IrPd₃Al₄ (R3, #146), substitutional Pt impurity at the Ir site, 1 in every 4 substituted by HSE06 → substitution energy -0.61 eV
ordered In₀.₂₅Ga₀.₇₅Se, neutral Ga vacancy defect (site 1 of 3) in a sheet, 32-site supercell, all Δμ = 0 relative to the elemental phases by GGA-PBEsol → E_form 1.88 eV
GaAl2As3 (Cmc21), (100) surface, 12.0 Å film by PBEsol+D3(BJ) → calculated band-gap energy 1.36 eV
Ag₂Nb₃Se₆Te(010) surface (Amm2, #38), 10.2 Å thick layer by optB88-vdW (remark: doubtful: it includes the strain energy of another functional's geometry) → E_surf 0.92 J/m^2
PtNi₅(110) surface (P4/mmm, #123), 10.9 Å thick layer by GGA-PBEsol → net magnetic moment μ 0.63 μB per atom
NbCo₂Te₃ (P2₁/m, #11) by LDA → density of states within about 0.4 eV of the Fermi energy 0.899 states/eV per atom, near-EF spin polarization -27.76 %, largest atomic spin magnetic moment 1.174 Bohr magnetons
RuNi₃Si₄ (R3, #146), substitutional Bi impurity at the Si site (next to 6 Ni, 1 Ru and 6 Si), 1 in every 16 substituted by GGA-PBEsol → substitution energy 3.50 eV
IrTe₅, (010) film, thickness: approx. 8 Å by GGA-PBEsol → calculated band-gap energy 0.00 eV
La₃NiAlS₇ (P6₃, #173) by r2SCAN+rVV10 (remark: not the ground state) → largest atomic spin magnetic moment 1.420 Bohr magnetons
Ca2LaCu (P4mm), Au substituting for Cu, 1 in 8 by r²SCAN → substitution energy -1.60 eV
ordered Hf₀.₂Ti₀.₈N (Immm, #71) by r²SCAN → ΔEf -1.97 eV/atom
BeCd3Zn2Te6 (P1), neutral Zn vacancy (site 2 of 2), 24-atom cell, from the pure elements by GGA-PBEsol → E_form 2.17 eV
Co₈Au(001) surface (I4/mmm, #139), 3.5 Å thick layer by HSE06 (remark: doubtful: the cells may be in different spin or electronic states, so their differences needn't come from the stated change) → net magnetic moment μ 1.83 μB per atom
MnFeS₃(100) surface (P2₁/m, #11), 11.1 Å thick layer by HSE06 → net magnetic moment μ 0.80 μB per atom
Ca₃Mg₄Y₂, (0001) film, ca. 10 Å thick, in the ordered crystal's own setting by GGA-PBEsol → density of states within about 0.2 eV of the Fermi energy 1.026 states/eV per atom
MoPt₄Ni₃ (C2/m, #12) by GGA-PBEsol (remark: doubtful: it relaxed to a cell whose proportions differ from the given one's by over 8%) → density of states within about 0.4 eV of the Fermi energy 1.350 states/eV per atom, near-EF spin polarization -9.85 %, largest atomic spin magnetic moment 0.272 Bohr magnetons
Cs₂PdH₄(100) surface (P4₂/mnm, #136), 12.2 Å thick layer by WC → VBM depth below vacuum 4.01 eV
Sr₂Au₃Ag(010) surface (Cm, #8), 4.7 Å thick layer by HSE06 → calculated band-gap energy 0.00 eV
ordered Hf₁.₅Zr₀.₅N (C2/m, #12), substitutional C impurity at the N site (next to 4 Hf and 2 Zr), 1 in every 12 substituted by GGA-PBEsol → substitution energy 1.97 eV
ordered In₀.₂₅Ga₀.₃₇₅Al₀.₃₇₅N (R3m, #160), substitutional As impurity at the N site (site 1 of 8), dopant: As, 12.5% by r2SCAN+rVV10 → calculated gap between the highest occupied and lowest unoccupied levels 0.000 eV
TiCo₂Al₃(110) surface (P4/mmm, #123), 4.0 Å thick layer by PBEsol+SOC (remark: doubtful) → work function φ 4.49 eV
Rb₂YScS₄, (11-20) film, around 8 angstroms thick, outermost rubidium swapped out for sodium by HSE06 → calculated band-gap energy 3.46 eV
CaLaPd₄Ge₂ (P6̄m2, #187), substitutional Sn impurity at the Ge site, 1 in every 8 substituted by SG4 (remark: doubtful: it includes the strain energy of another functional's geometry) → substitution energy -0.03 eV
In₆AlSb₇ (Imm2, #44), neutral In vacancy defect (site 2 of 3), 28-site supercell, all Δμ = 0 relative to the elemental phases by LDA (remark: doubtful: it includes the strain energy of another functional's geometry) → E_form 2.72 eV
MnAl (Pm-3m), Sb substituting for Al, 1 in 16 by GGA-PBEsol → density of states within about 0.4 eV of the Fermi energy 1.005 states/eV per atom, near-EF spin polarization -76.48 %, total spin moment ms of the cell 27.24 Bohr magnetons, largest atomic spin magnetic moment 1.833 Bohr magnetons
ordered Hf₀.₅Zr₀.₅N(112̄0) surface (P6₃/mmc, #194), 7.9 Å thick layer by PET-OMat-S (machine-learned potential) → E_surf 2.03 J/m^2
B₄PAs₂Sb(112̄0) surface (R3m, #160), 3.4 Å thick layer by GGA-PBEsol → EA 4.22 eV
Ti₂Ni₂Al(100) surface (P4/mbm, #127), 10.1 Å thick layer by r²SCAN → E_surf 2.53 J/m^2
CsPbIrH6 (P3m1) by r2SCAN0 → calculated widest DOS gap near the Fermi level EF 3.954 eV, calculated gap between the highest occupied and lowest unoccupied levels 3.954 eV
ordered Y₂OI₁.₅Br₀.₅ (Cm, #8) by r2SCAN+D3(BJ) → density 4.977 g/cc, mean nearest-neighbor separation 2.553 Å, lattice parameter a 21.09 Å, unit-cell parameter b 3.972 Å, lattice parameter c 6.804 Å, conventional unit-cell parameter β 96.62 °
ordered IrRhZnAl₀.₇₅In₀.₂₅ (P4̄2m, #111) by HSE06 → ΔEf -0.77 eV/atom
Ir₄Ni (R3̄m, #166) by vdW-DF → density of states within about 0.2 eV of the Fermi energy 1.221 states/eV per atom